Computed values

Task: estimate the r²SCAN result for C on O's site in a stack of monoclinic HfO2(010) between TiN(001) electrodes with 7.5 more O per nm² (9.9 Å from the electrode's outer plane at interface 1, in the monoclinic HfO2, at a site bonded to 3 Hf, 9.4×10¹³ per cm²) (remark: one site in one model; not checked against measurements).
Answer: formation energy for an electron chemical potential equal to the electrode Fermi level, using graphite and gas-phase O2 molecules as references 9.31 eV